DFT results

1. CHCCHCCHO on Rh(100): rev-vdW-DF2 (remark: this method missed its lab check) formation energy referenced to gas-phase CH4, H2O and H2 4.68 eV